| Formula | Symmetry | Case | Theory | Remark | Result | experiment |
|---|---|---|---|---|---|---|
| orthorhombic V2O3 (vanadium sesquioxide) | Ibca, #73 | - | r2SCAN+U | the magnetic order is undecided | maximum magnetic moment on an individual atom 1.54 μ_B; μ_0M_s 0.00 T; ferromagnetic stabilization energy relative to the lowest competing magnetic order -1 meV per magnetic atom | V2O3 (monoclinic, C2/c): ordered moment = 1.2 μB (for V, antiferromagnetic phase) |
| zincblende indium phosphide | F-43m, #216 | substitutional lithium on the indium site | the study of a defect (r2SCAN+rVV10, against HSE06's band edges) | - | ΔHf of the defect at EF = E_VBM + Eg/2 in its most favorable growth limit 1.77 eV | - |
| monoclinic LiGeSbTe3 | Cm, #8 | (310) slab | r2SCAN+rVV10 | - | surface energy 0.32 J/m2 | - |
| trigonal Hf6ON2 | P-31m, #162 | - | r2SCAN meta-GGA | - | density 13.46 g/cm³; E_hull (compound itself excluded from the hull) 44 meV atom⁻¹; cohesive energy per atom 7.14 eV/atom; Fermi-level density of states 0.65 per eV per atom | - |
| trigonal Co2Ir intermetallic | P-3m1, #164 | - | r2SCAN meta-GGA | - | ΔEf 0.09 eV/atom | - |
| perovskite VYO3 | Pnma, #62 | - | r2SCAN+U | - | density 5.56 g/cm³ | - |
| monoclinic PdCd7Ag16Ge8Te8Se24 | Cm, #8 | - | r2SCAN+rVV10 | - | ΔEf -0.27 eV/atom | - |
| monoclinic hafnium zirconium nitride Hf5ZrN4 | C2/m, #12 | (11-2) slab | r2SCAN meta-GGA | - | F adsorption energy (r2SCAN) -2.821 eV | - |
| orthorhombic ScW15Rh48 intermetallic | Fmm2, #42 | - | r2SCAN meta-GGA | - | net magnetic moment μ 0.00 μB per atom | - |
| monoclinic lanthanum bismuth oxide La2Bi4O9 | C2, #5 | - | an optimally tuned hybrid with spin-orbit coupling | - | theoretical bandgap energy 2.68 eV | - |
| Tb4Co2C3 | P2/m | (10-1) surface | r2SCAN meta-GGA | - | surface energy 1.44 J/m2 | - |
| trigonal barium magnesium oxide BaMgO2 | P3121, #152 | - | a fit to the RPA's screening (on r2SCAN's bands) | - | screening parameter 1.31 Å⁻¹ | - |
| Ba2SrV2O8 | R-3m | - | r2SCAN meta-GGA | - | density 4.91 g/cm³; cohesive energy per atom 6.04 eV/atom | - |
| tetragonal strontium lanthanum telluride SrLa5Te8 | I-4, #82 | - | r2SCAN+rVV10 | - | bulk modulus K 52 GPa | - |
| hexagonal Cs3K intermetallic | P63/mmc, #194 | - | r2SCAN+rVV10 | - | average energy of a set of vacancies 0.37 eV | - |
| rhombohedral cesium silver aluminum fluoride Cs2AgAl3F12 | R-3m, #166 | - | r2SCAN+rVV10 | - | ΔEf -3.50 eV/atom | - |